Simulation summary

Task: estimate the r²SCAN+rVV10 result for the reaction O-H* + Hf(NMe2)4 → O-Hf(NMe2)3* + HNMe2 (Hf(NMe2)4 = tetrakis(dimethylamido)hafnium) at a full inhibitor layer of (dimethylamino)dimethyl(3,3,3-trifluoropropyl)silane (bound by SiMe2(C2H4CF3)(NMe2) + H* → SiC5H10F3* + C2H7N; 1.7 per nm²) on amorphous HfO2 with 6.7 OH per nm² (1.19 nm² cell) (remark: not checked against measurements; a surface atom is drawn up, over an unknown barrier; one patch of a glass that a learned potential made; the top may be a constrained point on the way into the layer).
Answer: transition-state energy (relative to the separated reactants) 0.25 eV and shift of the transition-state energy by the inhibitor (inhibited less uninhibited surface, each at its best site) 2.30 eV

Q: What does transition-state theory on rev-vdW-DF2//r²SCAN+rVV10 give for the reaction Ru(EtCp)(NC4H4) → C11H12NRu* + H* (by C-H scission, on the surface's metal atoms; Ru(EtCp)(NC4H4) = (ethylcyclopentadienyl)(pyrrolyl)ruthenium) at a full inhibitor layer of acetic acid (bound by AcOH → C2H3O2* + ½ H2; 5.6 per nm²), less one molecule per cell, on bare TiN(100) slab (1.78 nm² supercell, gas pressure 10 Pa) (remark: not checked against measurements; from a constrained structure, not a true saddle; its electronic state is in doubt; with estimated vibrations)?
A: The Arrhenius activation energy of the reaction from the adsorbed state (250 °C) is 1.64 eV and the log10 of the rate constant of the reaction from the adsorbed state in s⁻¹ (250 °C) is -2.7.

Task: estimate the transition-state theory on rev-vdW-DF2//r²SCAN+rVV10 result for the reaction [C7H5O2]* + Ru(tmm)(CO)3 → [C7H5O2]Ru(tmm)(CO)2* + CO (Ru(tmm)(CO)3 = tricarbonyl(trimethylenemethane)ruthenium) at a full inhibitor layer of benzoic acid (bound by PhCOOH + OH* → C7H5O2* + H2O; 3.4 per nm²), less one molecule per cell, on amorphous SiO<sub>2</sub> with 4.1×10¹⁴ OH/cm² (1.45 nm² supercell, gas pressure 10 Pa) (remark: not checked against measurements; one patch of a glass that a learned potential made; the slab has a lower form; with estimated vibrations).
Answer: Arrhenius activation energy of desorption of the gaseous product (250 °C) 0.09 eV and log10 of the rate constant of desorption of the gaseous product in s⁻¹ (250 °C) 12.1

Q: What does RPBE//r²SCAN+rVV10 give for the reaction CH3S* + H2O → MeSH + OH* at a full inhibitor layer of methanethiol (bound by MeSH → CH3S* + ½ H2; 8.1 per nm²) on clean (110) surface of tungsten (1.48 nm² periodic slab model) (remark: r2SCAN+rVV10 missed its lab check on layers' densities and losses)?
A: The reaction energy (from the separated reactants to the separated products, with the surface annealed) is -0.18 eV.